Simulation summary

- diamond cubic Si, Rh_i center, charge 0, spin 1/2, about C2v symmetry, nucleus: Si with 4 Si at 2.36 Å, 6.05 Å from the atom with the most spin, mean of 4 alike: PBEsol on HSE06 geometries (remark: not a gapped ground state in this method; sensitive to the k-mesh) atomic spin population (Voronoi partitioning) 0.006 electrons
- cleavage of free PF4⁺ into PF3 and F with the charge retained on the F fragment: ωB97M-V//ωB97X-D3(BJ) (remark: not checked against measurements) ΔE_diss(0 K) 12.17 eV
- GaP (space group F-43m), (110) antiphase boundary, laterally shifted from the ideal geometry, 3% out-of-plane compression, constant-stress work term included: HSE06 on r²SCAN geometries (remark: not checked against measurements) fault energy per unit area 600 mJ/m²
- pristine α-Al2O3(0001), ordered monolayer of the thiol C11H22S (R-SH → RS* + H*, R = undec-10-enyl, H* on a surface anion), molecules packed at 5.11 per nm², 1 to a cell: optB88-vdW on rev-vdW-DF2 geometries (remark: not checked against measurements) ΔE_rxn per molecule (vs uncoated surface + gas, negative if favourable) -2.65 eV